DFT results

intermediate in the aqueous cleavage of the Si-C bond of Si(OH)3-CH2OH (a cluster model of a low-k film, as made or after a plasma) by F⁻, 3 further explicit waters, etchant at 1 mol/L, associative path; at this point: adduct by B3LYP-D4/C-PCM → distance between the central Si and the leaving C 1.905 Å, new-bond length d(Si–F) 1.776 Å, angle subtended at the central atom by the added group and the leaving group 88 °
β-Si3N4(0001) with 6.0 OH/nm² and 6.0 NH/nm², (cyclopentadienyl)trimethoxohafnium adsorbed, 1.50 nm² cell by ωB97M-V//r2SCAN+rVV10 (remark: not checked against measurements; the slab has a lower form) → non-dissociative adsorption energy (negative if bound) -1.29 eV
bare Ru(0001) surface, C atom (in CH3; bonded to 3 H, and to 3 Ru of the surface) of reacted HfCp2Me2 (split into C11H13Hf (on Ru) and CH3 (on Ru)), coverage 0.99 per nm² by PBEsol ΔSCF on r2SCAN+rVV10 geometries (remark: its lab check passed, but had no case like this; other products may be lower) → C 1s XPS peak position on a Fermi-referenced binding-energy scale calibrated with one measured line 284.37 eV
Si-site Cl in the (112)[1-10] symmetric tilt GB of MoSi2 (C11b), 4.89 solute atoms per nm² by r2SCAN + Landauer transport (remark: this method missed its lab check on pure metals' clean boundaries; may not be converged; sensitive to the cell, as the crystal has few channels) → ΔRA relative to the clean boundary 5 fΩ m², specific resistance 19.9 fΩ m², ⟨R⟩, average electron reflection probability 72.1 %, specific Landauer conductance (per unit area) 0.03629 ×10¹⁵ S/m²